Relaxed structures from a DFT study of Se on N's site at the threading edge (a-type) dislocation in GaN (P63mc)

They can include metastable forms and reference structures, such as a clean host or a free molecule. Learned potentials proposed many of the starting structures, and made any amorphous part.

The defect in the dipole's cell (Ga340N339Se, charge +1), relaxed in r2SCAN:
680
Lattice="27.1054 0 -0.0001 1.511 27.6512 -0.0001 0 0 10.3674" pbc="T T T"
Ga 16.182 1.624 -0.001
Ga 19.52 1.559 -0.001
Ga 12.803 1.79 0
Ga 9.416 1.958 -0.001
Ga 7.861 4.76 0
Ga 17.973 9.8 0.003
Ga 21.076 9.763 0.001
Ga 24.171 9.837 0
Ga 14.907 9.939 0.002
Ga 11.894 10.133 0.001
Ga 19.521 12.528 0.007
Ga 22.591 12.543 0.003
Ga 16.489 12.677 0.006
Ga 13.5 12.896 0.003
Ga 10.527 13.125 0
Ga 21.061 15.214 0.001
Ga 18.03 15.375 0.01
Ga 24.055 15.427 0
Ga 15.072 15.663 0.009
Ga 12.076 15.864 0.006
Ga 9.047 16.015 0.002
Ga 5.975 16.055 -0.001
Ga 22.501 18.029 0.011
Ga 16.718 18.417 0.023
Ga 13.685 18.606 0.013
Ga 1.299 18.682 0
Ga 10.618 18.749 0.005
Ga 4.391 18.796 0
Ga 7.51 18.817 0.002
Ga 23.413 21.158 0.005
Ga 15.473 21.314 0.009
Ga 26.579 21.344 -0.001
Ga 9.108 21.548 0.002
Ga 12.305 21.459 0.005
Ga 5.899 21.563 0
Ga 21.029 23.711 0.02
Ga 24.567 23.931 0.004
Ga 17.447 24.011 0.009
Ga 14.107 24.105 0.007
Ga 27.963 24.112 0
Ga 10.792 24.24 0.002
Ga 7.502 24.293 0
Ga 19.339 26.511 0.003
Ga 22.721 26.499 0.001
Ga 15.907 26.707 0.005
Ga 26.145 26.672 0.002
Ga 2.446 26.849 0
Ga 12.535 26.857 0.002
Ga 9.166 27.002 -0.001
Ga 19.615 17.881 0.103
Ga 18.45 21.389 0.132
N 2.093 7.357 1.949
N 5.212 7.797 1.948
N 6.78 7.81 1.949
N 17.977 9.812 1.948
N 21.078 9.773 1.945
N 24.172 9.85 1.943
N 14.905 9.954 1.949
N 27.213 10.048 1.94
N 11.878 10.149 1.946
N 3.036 10.374 1.92
N 8.943 10.422 1.923
N 5.988 10.651 1.897
N 19.527 12.553 1.941
N 22.577 12.571 1.936
N 16.502 12.699 1.947
N 25.586 12.767 1.937
N 13.511 12.919 1.948
N 1.438 13.064 1.933
N 10.535 13.139 1.939
N 4.44 13.293 1.926
N 7.528 13.317 1.928
N 21.041 15.277 1.919
N 18.043 15.416 1.941
N 24.027 15.462 1.93
N 26.979 15.778 1.936
N 12.089 15.884 1.947
N 2.891 15.99 1.936
N 9.06 16.035 1.941
N 5.973 16.071 1.938
N 22.485 18.114 1.912
N 25.372 18.491 1.932
N 1.293 18.695 1.94
N 4.389 18.804 1.943
N 7.512 18.825 1.946
N 10.621 18.762 1.949
N 23.476 21.165 1.939
N 19.518 1.531 1.964
N 16.186 1.592 1.965
N 22.855 1.571 1.964
N 26.248 1.725 1.963
N 12.807 1.757 1.965
N 2.558 1.912 1.965
N 9.414 1.933 1.967
N 5.99 2.092 1.972
N 17.879 4.278 1.959
N 21.163 4.262 1.958
N 24.471 4.331 1.959
N 14.582 4.375 1.961
N 0.729 4.492 1.961
N 11.236 4.542 1.963
N 4.166 4.708 1.97
N 7.813 4.732 1.971
N 19.523 7.006 1.953
N 22.733 7.026 1.952
N 16.321 7.074 1.954
N 25.955 7.138 1.952
N 13.118 7.215 1.955
N 9.89 7.419 1.952
N 15.085 15.686 1.953
N 19.561 18.068 1.978
N 16.689 18.44 1.955
N 13.68 18.627 1.954
N 18.531 21.186 2.016
N 15.464 21.31 1.959
N 26.596 21.343 1.95
N 2.689 21.488 1.951
N 9.109 21.544 1.954
N 12.301 21.457 1.957
N 5.902 21.556 1.952
N 21.02 23.638 1.987
N 17.486 23.91 1.972
N 24.561 23.899 1.967
N 14.119 24.076 1.967
N 27.961 24.085 1.96
N 4.2 24.228 1.959
N 10.798 24.22 1.962
N 7.504 24.275 1.96
N 19.342 26.464 1.973
N 22.711 26.458 1.972
N 26.14 26.635 1.965
N 15.923 26.654 1.968
N 2.442 26.816 1.963
N 12.542 26.826 1.965
N 5.828 26.973 1.965
N 9.173 26.976 1.966
Ga 19.893 19.932 2.476
Ga 22.144 19.941 2.49
Ga 17.845 0.683 2.593
Ga 21.191 0.675 2.592
Ga 14.459 0.846 2.595
Ga 24.585 0.825 2.592
Ga 0.888 1.004 2.592
Ga 11.074 1.016 2.594
Ga 4.306 1.176 2.59
Ga 7.673 1.181 2.591
Ga 16.213 3.444 2.591
Ga 19.518 3.382 2.592
Ga 22.83 3.421 2.591
Ga 12.873 3.599 2.592
Ga 26.185 3.564 2.591
Ga 2.482 3.752 2.595
Ga 9.492 3.777 2.596
Ga 5.992 3.972 2.596
Ga 17.906 6.122 2.592
Ga 21.134 6.104 2.591
Ga 14.682 6.219 2.592
Ga 24.374 6.172 2.59
Ga 0.53 6.329 2.588
Ga 11.444 6.383 2.591
Ga 3.819 6.532 2.589
Ga 8.172 6.558 2.592
Ga 19.52 8.843 2.595
Ga 16.4 8.913 2.596
Ga 22.652 8.861 2.594
Ga 25.761 8.973 2.593
Ga 13.321 9.057 2.596
Ga 1.704 9.182 2.594
Ga 10.29 9.25 2.596
Ga 4.612 9.552 2.586
Ga 7.378 9.572 2.587
Ga 17.978 11.64 2.598
Ga 21.06 11.597 2.595
Ga 24.139 11.678 2.592
Ga 14.941 11.793 2.598
Ga 27.159 11.887 2.589
Ga 11.945 11.998 2.594
Ga 3.012 12.194 2.588
Ga 8.973 12.242 2.591
Ga 5.99 12.406 2.589
Ga 19.512 14.363 2.598
Ga 22.584 14.381 2.592
Ga 16.49 14.524 2.602
Ga 25.594 14.595 2.588
Ga 13.52 14.763 2.597
Ga 1.447 14.893 2.588
Ga 10.528 14.969 2.594
Ga 4.452 15.096 2.591
Ga 7.509 15.119 2.592
Ga 21.055 17.058 2.596
Ga 18.023 17.219 2.622
Ga 24.032 17.279 2.584
Ga 15.115 17.528 2.603
Ga 26.952 17.612 2.588
Ga 12.106 17.718 2.598
Ga 2.871 17.81 2.59
Ga 5.956 17.89 2.591
Ga 9.05 17.856 2.594
Ga 16.923 20.253 2.629
Ga 25.107 20.305 2.589
Ga 1.136 20.517 2.588
Ga 13.829 20.458 2.6
Ga 4.316 20.63 2.589
Ga 10.678 20.592 2.593
Ga 7.502 20.653 2.591
Ga 22.916 22.934 2.592
Ga 19.146 22.97 2.619
Ga 15.736 23.136 2.596
Ga 26.329 23.159 2.586
Ga 2.569 23.316 2.587
Ga 12.416 23.29 2.593
Ga 5.864 23.389 2.589
Ga 9.136 23.378 2.591
Ga 21.029 25.557 2.594
Ga 17.58 25.749 2.6
Ga 24.475 25.734 2.593
Ga 14.188 25.913 2.595
Ga 27.889 25.916 2.591
Ga 4.168 26.068 2.59
Ga 7.501 26.118 2.59
Ga 10.826 26.063 2.592
N 17.911 6.127 4.545
N 21.127 6.111 4.544
N 14.708 6.219 4.544
N 24.348 6.178 4.542
N 0.449 6.321 4.538
N 11.531 6.37 4.54
N 3.563 6.49 4.518
N 8.437 6.513 4.52
N 19.516 8.84 4.539
N 16.402 8.905 4.539
N 22.645 8.858 4.537
N 13.34 9.043 4.538
N 25.744 8.963 4.533
N 1.666 9.163 4.528
N 10.334 9.227 4.532
N 4.541 9.538 4.498
N 7.455 9.557 4.499
N 17.968 11.628 4.537
N 21.058 11.589 4.534
N 24.145 11.665 4.53
N 14.937 11.781 4.539
N 27.164 11.874 4.529
N 11.944 11.98 4.537
N 3.009 12.19 4.519
N 8.981 12.236 4.523
N 5.993 12.371 4.509
N 19.501 14.344 4.53
N 22.594 14.36 4.523
N 16.49 14.522 4.541
N 25.6 14.588 4.525
N 13.517 14.748 4.541
N 1.452 14.884 4.527
N 10.524 14.959 4.534
N 4.459 15.081 4.525
N 7.503 15.104 4.527
N 21.049 16.993 4.5
N 18.062 17.231 4.539
N 24.005 17.279 4.509
N 15.143 17.521 4.549
N 26.932 17.606 4.53
N 12.117 17.71 4.544
N 2.865 17.803 4.533
N 9.05 17.849 4.538
N 5.953 17.884 4.535
N 21.816 19.862 4.531
N 24.951 20.298 4.539
N 28.19 20.518 4.543
N 4.3 20.634 4.543
N 10.697 20.592 4.549
N 7.502 20.656 4.545
N 5.862 23.403 4.55
N 17.842 0.7 4.56
N 21.193 0.696 4.559
N 14.462 0.863 4.557
N 24.583 0.852 4.555
N 0.885 1.031 4.556
N 11.078 1.037 4.558
N 4.31 1.208 4.561
N 7.67 1.21 4.561
N 19.517 3.396 4.552
N 22.827 3.44 4.551
N 16.214 3.458 4.552
N 12.883 3.611 4.553
N 26.176 3.583 4.551
N 2.469 3.767 4.558
N 9.508 3.786 4.56
N 5.993 4.03 4.572
N 20.235 19.856 4.55
N 17.101 20.247 4.566
N 13.891 20.455 4.558
N 19.193 22.97 4.572
N 22.859 22.959 4.562
N 15.768 23.136 4.563
N 26.301 23.171 4.553
N 2.558 23.332 4.55
N 12.429 23.299 4.556
N 9.14 23.39 4.552
N 21.027 25.578 4.571
N 17.59 25.757 4.565
N 24.466 25.755 4.56
N 14.196 25.928 4.559
N 27.883 25.941 4.555
N 4.169 26.094 4.555
N 7.502 26.138 4.555
N 10.826 26.084 4.557
Ga 4.886 7.714 5.082
Ga 7.111 7.733 5.085
Ga 19.645 18.062 5.148
Ga 18.801 21.147 5.132
Ga 16.183 1.62 5.184
Ga 19.519 1.556 5.183
Ga 22.859 1.603 5.182
Ga 12.808 1.781 5.183
Ga 26.248 1.755 5.182
Ga 2.554 1.938 5.182
Ga 9.418 1.955 5.183
Ga 5.991 2.127 5.179
Ga 17.879 4.294 5.181
Ga 21.161 4.279 5.181
Ga 14.587 4.39 5.18
Ga 24.465 4.351 5.179
Ga 0.71 4.507 5.176
Ga 11.256 4.553 5.177
Ga 4.12 4.736 5.182
Ga 7.862 4.759 5.184
Ga 19.522 7.01 5.182
Ga 22.72 7.03 5.18
Ga 16.332 7.074 5.181
Ga 25.912 7.14 5.177
Ga 13.164 7.212 5.179
Ga 1.947 7.348 5.176
Ga 10.04 7.406 5.179
Ga 17.973 9.801 5.187
Ga 21.076 9.765 5.185
Ga 24.169 9.841 5.184
Ga 14.909 9.942 5.186
Ga 27.199 10.037 5.181
Ga 11.895 10.133 5.184
Ga 3.015 10.372 5.176
Ga 8.969 10.418 5.178
Ga 5.991 10.575 5.164
Ga 19.521 12.532 5.189
Ga 22.586 12.551 5.185
Ga 16.494 12.685 5.19
Ga 25.596 12.754 5.18
Ga 13.501 12.896 5.187
Ga 1.45 13.052 5.179
Ga 10.527 13.126 5.184
Ga 4.455 13.264 5.179
Ga 7.516 13.287 5.181
Ga 21.045 15.235 5.194
Ga 18.05 15.404 5.201
Ga 24.031 15.452 5.179
Ga 15.076 15.663 5.193
Ga 26.99 15.761 5.18
Ga 12.078 15.864 5.189
Ga 2.902 15.971 5.182
Ga 9.047 16.016 5.186
Ga 5.973 16.056 5.183
Ga 22.428 18.094 5.165
Ga 16.721 18.412 5.214
Ga 25.342 18.471 5.184
Ga 13.692 18.608 5.195
Ga 1.282 18.682 5.183
Ga 10.62 18.75 5.19
Ga 4.384 18.796 5.184
Ga 7.508 18.817 5.185
Ga 23.236 21.14 5.163
Ga 15.547 21.3 5.199
Ga 26.519 21.336 5.176
Ga 2.665 21.492 5.18
Ga 9.112 21.547 5.185
Ga 12.323 21.456 5.189
Ga 5.894 21.561 5.183
Ga 21.034 23.706 5.203
Ga 17.499 23.922 5.196
Ga 24.554 23.919 5.19
Ga 14.124 24.091 5.188
Ga 27.955 24.105 5.183
Ga 4.199 24.248 5.182
Ga 10.797 24.237 5.185
Ga 7.502 24.291 5.183
Ga 19.34 26.501 5.187
Ga 22.72 26.498 5.185
Ga 15.922 26.68 5.187
Ga 26.143 26.668 5.185
Ga 2.444 26.846 5.183
Ga 12.54 26.851 5.186
Ga 5.832 26.999 5.182
Ga 9.168 27 5.183
N 19.518 1.53 7.148
N 16.187 1.591 7.15
N 22.854 1.571 7.148
N 26.248 1.725 7.146
N 12.808 1.757 7.147
N 2.558 1.912 7.149
N 17.879 4.278 7.143
N 21.163 4.261 7.142
N 24.47 4.331 7.142
N 14.582 4.375 7.144
N 0.729 4.492 7.144
N 11.236 4.542 7.147
N 19.523 7.006 7.137
N 22.733 7.025 7.136
N 16.321 7.074 7.138
N 25.955 7.138 7.135
N 13.119 7.216 7.139
N 2.093 7.357 7.133
N 9.89 7.419 7.136
N 5.212 7.797 7.132
N 6.78 7.81 7.133
N 17.977 9.813 7.131
N 21.078 9.773 7.129
N 24.172 9.85 7.126
N 14.907 9.956 7.133
N 27.214 10.046 7.123
N 11.879 10.15 7.129
N 3.036 10.374 7.104
N 8.943 10.423 7.106
N 5.989 10.651 7.081
N 19.528 12.555 7.125
N 22.578 12.57 7.119
N 16.506 12.705 7.13
N 25.588 12.763 7.119
N 13.512 12.921 7.132
N 1.439 13.063 7.117
N 10.536 13.14 7.122
N 4.441 13.293 7.11
N 7.529 13.317 7.112
N 21.043 15.28 7.115
N 18.053 15.431 7.132
N 24.036 15.452 7.109
N 15.088 15.692 7.137
N 26.982 15.777 7.12
N 12.091 15.884 7.131
N 2.892 15.989 7.119
N 9.061 16.035 7.124
N 5.974 16.071 7.121
N 19.59 18.098 7.068
N 22.51 18.082 7.077
N 25.379 18.491 7.12
N 13.688 18.626 7.137
N 1.298 18.696 7.122
N 4.391 18.804 7.126
N 7.514 18.825 7.129
N 10.625 18.762 7.133
N 18.587 21.176 7.076
N 23.509 21.18 7.091
N 15.487 21.31 7.149
N 26.61 21.349 7.122
N 2.694 21.489 7.131
N 9.113 21.544 7.137
N 12.309 21.456 7.14
N 5.904 21.557 7.135
N 14.12 24.075 7.148
N 27.963 24.086 7.143
N 4.202 24.229 7.142
N 10.8 24.22 7.146
N 7.505 24.275 7.144
N 26.141 26.636 7.149
N 15.923 26.653 7.149
N 2.443 26.817 7.146
N 12.543 26.826 7.148
N 5.829 26.973 7.149
N 9.174 26.976 7.15
N 9.414 1.933 7.15
N 5.991 2.092 7.156
N 4.166 4.708 7.153
N 7.814 4.732 7.155
N 16.702 18.45 7.152
N 21.021 23.629 7.183
N 17.487 23.904 7.157
N 24.564 23.9 7.154
N 19.344 26.462 7.158
N 22.71 26.457 7.156
Ga 19.984 19.96 7.378
Ga 22.237 19.904 7.611
Ga 17.846 0.682 7.776
Ga 21.19 0.674 7.775
Ga 14.459 0.845 7.776
Ga 24.585 0.826 7.775
Ga 0.888 1.004 7.776
Ga 11.074 1.017 7.777
Ga 4.306 1.176 7.774
Ga 7.674 1.181 7.774
Ga 16.213 3.444 7.775
Ga 19.518 3.382 7.775
Ga 22.829 3.421 7.774
Ga 12.873 3.599 7.775
Ga 26.185 3.564 7.774
Ga 2.482 3.753 7.778
Ga 9.492 3.777 7.779
Ga 5.992 3.972 7.779
Ga 17.906 6.122 7.776
Ga 21.134 6.104 7.775
Ga 14.682 6.22 7.775
Ga 24.374 6.172 7.773
Ga 0.53 6.329 7.772
Ga 11.445 6.384 7.774
Ga 3.82 6.531 7.773
Ga 8.172 6.558 7.776
Ga 19.52 8.843 7.778
Ga 16.4 8.914 7.78
Ga 22.652 8.861 7.777
Ga 25.761 8.972 7.777
Ga 13.322 9.059 7.779
Ga 1.705 9.181 7.777
Ga 10.29 9.25 7.779
Ga 4.613 9.552 7.77
Ga 7.379 9.572 7.77
Ga 17.979 11.642 7.781
Ga 21.061 11.598 7.778
Ga 24.139 11.677 7.775
Ga 14.944 11.797 7.78
Ga 27.161 11.885 7.772
Ga 11.946 11.999 7.777
Ga 3.013 12.194 7.772
Ga 8.974 12.242 7.774
Ga 5.991 12.406 7.772
Ga 19.514 14.364 7.78
Ga 22.589 14.38 7.772
Ga 16.497 14.535 7.78
Ga 25.601 14.588 7.769
Ga 13.523 14.767 7.78
Ga 1.45 14.892 7.771
Ga 10.53 14.97 7.777
Ga 4.454 15.096 7.774
Ga 7.51 15.119 7.776
Ga 21.046 17.075 7.753
Ga 18.069 17.253 7.773
Ga 24.049 17.261 7.762
Ga 15.128 17.535 7.788
Ga 26.961 17.611 7.771
Ga 12.112 17.719 7.78
Ga 2.875 17.81 7.773
Ga 5.959 17.89 7.775
Ga 9.053 17.857 7.777
Ga 16.989 20.28 7.766
Ga 25.134 20.313 7.761
Ga 1.145 20.519 7.766
Ga 13.844 20.458 7.772
Ga 4.319 20.63 7.771
Ga 10.683 20.592 7.774
Ga 7.505 20.653 7.773
Ga 19.125 22.939 7.776
Ga 22.925 22.927 7.78
Ga 15.736 23.138 7.774
Ga 26.334 23.161 7.768
Ga 2.571 23.316 7.77
Ga 12.417 23.289 7.774
Ga 5.865 23.389 7.772
Ga 9.137 23.378 7.774
Ga 21.028 25.548 7.776
Ga 17.58 25.747 7.77
Ga 24.475 25.735 7.774
Ga 14.189 25.913 7.776
Ga 27.89 25.918 7.774
Ga 4.168 26.068 7.773
Ga 7.501 26.118 7.774
Ga 10.826 26.063 7.775
N 17.844 0.706 9.743
N 21.192 0.696 9.743
N 14.455 0.881 9.738
N 24.584 0.854 9.738
N 0.886 1.033 9.739
N 11.075 1.041 9.741
N 4.311 1.209 9.744
N 7.669 1.211 9.745
N 19.518 3.398 9.736
N 22.826 3.44 9.735
N 16.214 3.461 9.736
N 12.881 3.617 9.736
N 26.176 3.584 9.735
N 2.469 3.767 9.742
N 9.506 3.788 9.743
N 17.911 6.127 9.729
N 21.127 6.111 9.728
N 14.708 6.22 9.728
N 24.348 6.177 9.726
N 0.449 6.32 9.722
N 11.53 6.371 9.724
N 3.563 6.489 9.702
N 8.437 6.514 9.704
N 19.516 8.839 9.722
N 16.402 8.905 9.723
N 22.645 8.857 9.72
N 13.339 9.043 9.721
N 25.746 8.96 9.716
N 1.668 9.161 9.711
N 10.333 9.227 9.716
N 4.542 9.537 9.681
N 7.455 9.557 9.683
N 17.968 11.627 9.72
N 21.06 11.588 9.717
N 24.149 11.66 9.713
N 14.934 11.777 9.721
N 27.17 11.868 9.712
N 11.943 11.98 9.72
N 3.011 12.188 9.703
N 8.981 12.236 9.706
N 5.994 12.37 9.692
N 19.503 14.342 9.713
N 22.609 14.351 9.703
N 16.476 14.511 9.718
N 25.619 14.572 9.707
N 13.515 14.749 9.725
N 1.461 14.88 9.71
N 10.523 14.959 9.718
N 4.462 15.079 9.708
N 7.504 15.103 9.71
N 21.07 16.996 9.684
N 18.051 17.214 9.709
N 24.057 17.243 9.691
N 15.142 17.524 9.733
N 26.958 17.599 9.712
N 12.115 17.708 9.727
N 2.876 17.801 9.716
N 9.05 17.848 9.721
N 5.958 17.883 9.718
N 22.211 19.821 9.652
N 17.053 20.28 9.741
N 25.062 20.303 9.717
N 1.121 20.519 9.724
N 13.861 20.452 9.733
N 4.311 20.634 9.726
N 10.688 20.591 9.731
N 7.503 20.656 9.728
N 15.746 23.151 9.749
N 26.315 23.176 9.738
N 2.563 23.334 9.734
N 12.421 23.301 9.74
N 5.863 23.404 9.733
N 9.138 23.391 9.735
N 17.571 25.811 9.737
N 24.469 25.761 9.742
N 14.189 25.938 9.741
N 27.886 25.946 9.738
N 4.17 26.096 9.739
N 7.501 26.139 9.738
N 10.823 26.086 9.741
N 5.993 4.031 9.755
Se 20.357 20.064 9.844
N 22.879 22.943 9.753
N 19.102 23.039 9.755
N 21.025 25.576 9.754
Ga 4.886 7.713 10.266
Ga 7.111 7.733 10.269
Ga 5.991 10.574 10.348
Ga 22.859 1.603 10.366
Ga 26.248 1.756 10.366
Ga 2.554 1.938 10.366
Ga 5.99 2.128 10.363
Ga 17.88 4.295 10.365
Ga 21.162 4.279 10.365
Ga 14.587 4.391 10.363
Ga 24.465 4.35 10.362
Ga 0.711 4.507 10.36
Ga 11.254 4.556 10.36
Ga 4.121 4.736 10.366
Ga 19.522 7.01 10.366
Ga 22.72 7.029 10.364
Ga 16.332 7.075 10.365
Ga 25.912 7.138 10.361
Ga 13.163 7.212 10.362
Ga 1.948 7.347 10.36
Ga 10.04 7.407 10.363
Ga 27.201 10.033 10.365
Ga 3.016 10.371 10.359
Ga 8.968 10.418 10.361
Ga 25.603 12.744 10.365
Ga 1.453 13.049 10.362
Ga 4.457 13.263 10.363
Ga 7.516 13.286 10.364
Ga 27 15.756 10.363
Ga 2.907 15.97 10.366
Ga 25.377 18.467 10.364
Ga 2.684 21.495 10.366
Ga 4.202 24.251 10.366
Ga 5.833 27.001 10.366
